First-principles data

When BaCaCs₂Se₄Zn (space group Cm, monoclinic) (+3% biaxial (010) strain at constant perpendicular cell length) is calculated with PBEsol, the E(ε) − E(0) is 6.507 meV atom⁻¹ and the half-trace of the in-plane stress tensor (compression negative) is 0.895 GPa.
We ran PET-OMat-S (machine-learned potential) on B2NP (space group P-4m2) (+2.4% biaxial strain in the (110) plane, other dimensions held) and found that its E(ε) − E(0) is 16.75 meV atom⁻¹ and its half-trace of the in-plane stress tensor (compression negative) is 12.37 GPa.
When B19 PtV (uniaxially strained by +1.5% along [001]) is calculated with PET-OMAD-S (machine-learned potential), the E(ε) − E(0) is 3.400 meV atom⁻¹ and the applied uniaxial stress (σ > 0 for tension) is 5.045 GPa.
When Au3In (space group Pmmn) (+1.5% biaxial strain in the (001) plane, other dimensions held) is calculated with PBEsol (remark: doubtful), the E(ε) − E(0) is 7.553 meV atom⁻¹.
When Zn2SSe (space group P3m1) (+2.25% uniaxial strain along [0001], other dimensions held) is calculated with PBEsol, the E(ε) − E(0) is 3.484 meV atom⁻¹ and the applied uniaxial stress (σ > 0 for tension) is 2.963 GPa.
When h-boron nitride (uniaxially strained by +1.2% along [11̄00]) is calculated with LDA, the E(ε) − E(0) is 3.377 meV atom⁻¹ and the applied uniaxial stress (σ > 0 for tension) is 10.64 GPa.
When thortveitite (scandium disilicate) (space group C2/m, monoclinic) (+2.4% biaxial (001) strain at constant perpendicular cell length) is calculated with rigid-ion Morse (force field), the E(ε) − E(0) is 14.56 meV atom⁻¹ and the half-trace of the in-plane stress tensor (compression negative) is 7.814 GPa.
We ran Stillinger-Weber (force field) on cubic gallium(III) nitride (applied [110]–[001] shear of +2.4%) and found that its E(ε) − E(0) is 2.534 meV atom⁻¹ and its shear stress τ is 2.942 GPa.
We ran SevenNet-0 (machine-learned potential) on CsCu2BiCl6 (space group R-3) (-1% uniaxial strain along [0001]) and found that its E(ε) − E(0) is 0.058 meV atom⁻¹ and its applied uniaxial stress (σ > 0 for tension) is -0.054 GPa.
When BrF₂Rb (space group P6₃/mmc, hexagonal) (+2% biaxial (0001) strain at constant perpendicular cell length) is calculated with SevenNet-0 (machine-learned potential), the E(ε) − E(0) is 1.973 meV atom⁻¹ and the half-trace of the in-plane stress tensor (compression negative) is 0.547 GPa.
When AuLa₂LiO₂Se₂ (space group P4̄m2, tetragonal) (+1.6% (001) biaxial strain) is calculated with LDA, the E(ε) − E(0) is 3.825 meV atom⁻¹ and the half-trace of the in-plane stress tensor (compression negative) is 2.131 GPa.
When rhombohedral arsenic tritelluride (-1.6% (0001) biaxial strain) is calculated with r2SCAN+D3(BJ), the E(ε) − E(0) is 4.447 meV atom⁻¹ and the half-trace of the in-plane stress tensor (compression negative) is -1.627 GPa.